First-principles data

When a lone rhodium adatom at an A step on Rh(111) whose edge has nickel in every second site is calculated with transition-state theory on PBEsol (remark: the same calculation in r2SCAN+rVV10 missed its lab check on barriers; the added element's arrangement is assumed; the prefactor is assumed, and may be tenfold off), the rate constant k(25 °C) per path for descent of the step by the exchange mechanism is 2.3e+08 s⁻¹, the rate constant k(100 °C) per path for descent of the step by the exchange mechanism is 1.5e+09 s⁻¹, the rate constant k(250 °C) per path for descent of the step by the exchange mechanism is 1.2e+10 s⁻¹ and the rate constant k(400 °C) per path for descent of the step by the exchange mechanism is 4e+10 s⁻¹.

We ran transition-state theory on PBEsol on a single Cu adatom at a close-packed step on Cu(100) with Ti in every other edge site (remark: the same calculation in r2SCAN+rVV10 missed its lab check on barriers; the added element's arrangement is assumed; the prefactor is assumed, and may be tenfold off) and found that its rate constant k(25 °C) per path for descent of the step by the exchange mechanism is 1.8e+07 s⁻¹, its rate constant k(100 °C) per path for descent of the step by the exchange mechanism is 2.1e+08 s⁻¹, its rate constant k(250 °C) per path for descent of the step by the exchange mechanism is 3.5e+09 s⁻¹ and its rate constant k(400 °C) per path for descent of the step by the exchange mechanism is 1.6e+10 s⁻¹.